crystal & functional & result \\
\hline
InSb with −2% applied strain & VASP (HSE06, coarse mesh) & log10 of the direct electron-electron-hole Auger recombination coefficient -26.38 cm⁶/s; direct hole Auger coefficient Cp (log10) -26.00 cm⁶/s; valley offset ΔE from Γ to the lower of X and L 0.600 eV \\
Ga3InAsSb3 at −2% strain & VASP (mBJ) & log10 of the direct electron-electron-hole Auger recombination coefficient -27.80 cm⁶/s; direct hole Auger coefficient Cp (log10) -26.72 cm⁶/s; valley offset ΔE from Γ to the lower of X and L -0.100 eV \\
GaSb with +1.5% applied strain & golden rule with model ε(q) on k·p from HSE with spin-orbit coupling, exact exchange interpolated by composition & log10 of the direct electron-electron-hole Auger recombination coefficient -28.91 cm⁶/s; direct hole Auger coefficient Cp (log10) -28.76 cm⁶/s \\
In$_{2}$AsP with −2% applied strain & golden rule with model ε(q) on k·p from HSE with spin-orbit coupling, exact exchange interpolated by composition & log10 of the direct electron-electron-hole Auger recombination coefficient -30.04 cm⁶/s \\
GaInAs2 & VASP (mBJ) & log10 of the direct electron-electron-hole Auger recombination coefficient -29.43 cm⁶/s; direct hole Auger coefficient Cp (log10) -28.10 cm⁶/s; valley offset ΔE from Γ to the lower of X and L 0.524 eV \\
AlIn3AsSb3 at −1% strain & VASP (HSE06, coarse mesh) & log10 of the direct electron-electron-hole Auger recombination coefficient -29.40 cm⁶/s; direct hole Auger coefficient Cp (log10) -29.14 cm⁶/s; valley offset ΔE from Γ to the lower of X and L 0.0415 eV \\
In$_{2}$PSb with −2% applied strain & VASP (HSE06, coarse mesh) & log10 of the direct electron-electron-hole Auger recombination coefficient -27.45 cm⁶/s; direct hole Auger coefficient Cp (log10) -26.14 cm⁶/s; valley offset ΔE from Γ to the lower of X and L 0.553 eV \\
Ga2In2As3P at +1.4% strain & VASP (mBJ) & log10 of the direct electron-electron-hole Auger recombination coefficient -30.00 cm⁶/s; direct hole Auger coefficient Cp (log10) -28.88 cm⁶/s; valley offset ΔE from Γ to the lower of X and L 0.446 eV \\
Ga$_{2}$AsSb with −2% applied strain & golden rule with model ε(q) on k·p from HSE with spin-orbit coupling, exact exchange interpolated by composition & log10 of the direct electron-electron-hole Auger recombination coefficient -32.38 cm⁶/s \\
AlIn3As4 at +1.35% strain & VASP (HSE06, coarse mesh) & log10 of the direct electron-electron-hole Auger recombination coefficient -29.95 cm⁶/s; direct hole Auger coefficient Cp (log10) -28.38 cm⁶/s; valley offset ΔE from Γ to the lower of X and L 0.821 eV \\
Ga4As3Sb at +0.3% strain & VASP (HSE06, coarse mesh) & log10 of the direct electron-electron-hole Auger recombination coefficient -31.71 cm⁶/s; direct hole Auger coefficient Cp (log10) -28.07 cm⁶/s; valley offset ΔE from Γ to the lower of X and L 0.424 eV \\
Ga$_{3}$InAs$_{2}$Sb$_{2}$ with −2% applied strain & VASP (HSE06, coarse mesh) & log10 of the direct electron-electron-hole Auger recombination coefficient -27.49 cm⁶/s; direct hole Auger coefficient Cp (log10) -26.43 cm⁶/s; valley offset ΔE from Γ to the lower of X and L 0.173 eV \\